Sc4Rh2AuCu intermetallic (space group R-3m, no. 166), (10-10) slab, t_film = 4.0 Å | PET-MAD-S 1.6 (machine-learned potential) | surface energy γ 1.57 J/m²
Pd2Cu intermetallic (space group I4/mmm, no. 139), (101) slab, t_film = 13.2 Å | HISS | work function φ 4.87 eV
SrNi2Ga2 (space group Fddd) | r2SCAN+rVV10 | density of states within about 0.2 eV of the Fermi energy 0.564 states/eV per atom
Mg2NbIr intermetallic (space group F-43m, no. 216) | r2SCAN+rVV10 | orientationally averaged effective hole mass (harmonic average) 0.478 mₑ
InAu2Sb (space group Pmmn) | MACE-MPA-0 (machine-learned potential) | ΔH_f -0.15 eV atom⁻¹
Pt5S4Se6 (space group P-3m1, no. 164), neutral selenium vacancy (site 3 of 3), 60-atom host supercell, chemical potentials taken from the elemental phases | HSE06+D3(BJ) (remark: doubtful: it includes the strain energy of another functional's geometry) | energy of formation 2.48 eV
Mn2RuC6N6 (space group P-31m, no. 162), neutral nitrogen-on-carbon antisite, 30-atom host supercell, chemical potentials taken from the elemental phases | r2SCAN+rVV10 (remark: doubtful: it includes the strain energy of another functional's geometry) | energy of formation 1.09 eV
barium strontium scandium oxide (BaSr2Sc2O6) (space group I4/mmm, no. 139), (101) slab, t_film = 4.0 Å | HSEsol (remark: doubtful: it includes the strain energy of another functional's geometry) | surface energy γ 0.78 J/m²
hafnium niobium carbide (HfNb2C3) (space group P-3m1, no. 164), (10-10) slab, t_film = 5.5 Å | r2SCAN meta-GGA | density of states within about 0.2 eV of the Fermi energy 0.586 states/eV per atom
scandium gallium oxide (ScGaO3) (space group R3, no. 146), tin substitutional on scandium (site 1 of 2), on 1 of 8 sublattice sites | DFT (PBEsol) | calculated maximum bandgap in the neighbourhood of the Fermi energy 2.606 eV | calculated energy gap between occupied and unoccupied states 0.000 eV
Nb2Pt2Se3STe4, 2D sheet | DFT-LDA (remark: doubtful) | work function φ 4.68 eV
Nb8Co intermetallic (space group I4/mmm, no. 139), (100) slab, t_film = 9.6 Å | HISS | net magnetic moment μ 0.27 μB/atom